Simulation summary

| crystal | system | method | remark | ¹⁷O quadrupole coupling constant (C_Q) [MHz] |
|---|---|---|---|---|
| a-Ga2O3 | O atom (bonded to 3 Ga; 2.88 Å from the defect) at an O vacancy holding two H (charge +2; as one H on metal and a hydroxyl; the missing O was bonded to 3 Ga; nearest metals Ga at 1.8 Å, Ga at 1.8 Å, Ga at 2.3 Å, Ga at 2.9 Å and Ga at 3.3 Å) | HSE06 on r2SCAN geometries | such values missed their lab check; a learned potential made the glass | 6.41 |
| amorphous Ga-Zn-O with Ga:Zn = 5:1 | O atom (bonded to 3 Ga; 2.15 Å from the defect) at interstitial H (charge -1; as a hydroxyl; nearest metals Ga at 2.4 Å, Ga at 2.5 Å, Zn at 2.8 Å, Ga at 2.9 Å and Ga at 3.0 Å) | LAK on r2SCAN geometries | such values missed their lab check; a learned potential made the glass; metals trap two of the electrons; includes a lasting rearrangement of the glass | 4.68 |